Computed values

Compound	Space group	Method	Remark	Theoretical bandgap energy [eV]	experiment
Ge9O16	P1	HSE06	-	1.39	-
NaGe10MoTe8Se4	P3m1	HSEsol	-	0.47	-
Ca4ReN4	P-1	HSE06	-	0.77	-
InAuO2F2	P2/m	G0W0 with spin-orbit coupling	-	3.35	-
TaNaB3	R-3m	r²SCAN	-	0.00	-
AlInSe3	P6_1	HSE06+D3	-	2.65	-
LuPbO2	R-3m	r²SCAN	-	0.00	-
Nd2BI3Br6	P6_3/mcm	HSE06	4f levels left out	3.74	-
InPtThLi	F-43m	HSE06	-	0.94	-
RuAu5Sb5BrF36	P-1	r²SCAN+rVV10	-	0.68	-
AlMg11GdSi11O36	Pm	HSE06	-	6.66	-
WO3	P-42_1m	HSE06	-	3.35	WO3 (P21/c): band gap = 2.7 eV (n-type)